DFT results

Zn on Mo's site in free-standing monolayer 2H-MoS2 | hybrid DFT (HSE06) (remark: not checked against measurements) | neutral defect formation energy referenced to hcp Zn and bcc Mo: 5.86 eV